DFT results

* Hf2BeB3 (P6/mmm, hexagonal): the Boltzmann equation for a metal (r2SCAN, scaled by Ziman's formula, with PBEsol's spin-orbit correction) phonon-limited resistivity at 77 K by Ziman's formula in r2SCAN, with any correction for spin-orbit coupling 0.89 μΩ cm
* TiP-type HfAs (P63/mmc), spin-orbit: if heavy: the Boltzmann equation for a metal (r2SCAN, scaled by Ziman's formula, with PBEsol's spin-orbit correction) phonon-limited resistivity at 77 K by Ziman's formula in r2SCAN, with any correction for spin-orbit coupling 8.41 μΩ cm
* La2ThH6 (I4/mmm): the Boltzmann equation for a metal (r2SCAN, scaled by Ziman's formula, with PBEsol's spin-orbit correction) phonon-limited resistivity at 77 K by Ziman's formula in r2SCAN, with any correction for spin-orbit coupling 2.72 μΩ cm
* Mg3Ta3Au4 (P4/mmm, tetragonal), spin-orbit: if heavy: the Boltzmann equation for a metal (r2SCAN, scaled by Ziman's formula, with PBEsol's spin-orbit correction) phonon-limited resistivity at 77 K by Ziman's formula in r2SCAN, with any correction for spin-orbit coupling 5.55 μΩ cm
* Lu4SiAsSe2 (P2/m), spin-orbit: if heavy: the Boltzmann equation for a metal (r2SCAN, scaled by Ziman's formula, with PBEsol's spin-orbit correction) phonon-limited resistivity at 77 K by Ziman's formula in r2SCAN, with any correction for spin-orbit coupling 2.97 μΩ cm
* Ti2SiTe2 (R-3m, rhombohedral), spin-orbit: if heavy: the Boltzmann equation for a metal (r2SCAN, scaled by Ziman's formula, with PBEsol's spin-orbit correction) phonon-limited resistivity at 77 K by Ziman's formula in r2SCAN, with any correction for spin-orbit coupling 5.49 μΩ cm
* Li3Pt4Ge (R-3m, rhombohedral), spin-orbit: if heavy: the Boltzmann equation for a metal (r2SCAN, scaled by Ziman's formula, with PBEsol's spin-orbit correction) phonon-limited resistivity at 77 K by Ziman's formula in r2SCAN, with any correction for spin-orbit coupling 0.93 μΩ cm
* Pd2TeSe2 (R-3m), spin-orbit: if heavy: the Boltzmann equation for a metal (r2SCAN, scaled by Ziman's formula, with PBEsol's spin-orbit correction) phonon-limited resistivity at 77 K by Ziman's formula in r2SCAN, with any correction for spin-orbit coupling 7.26 μΩ cm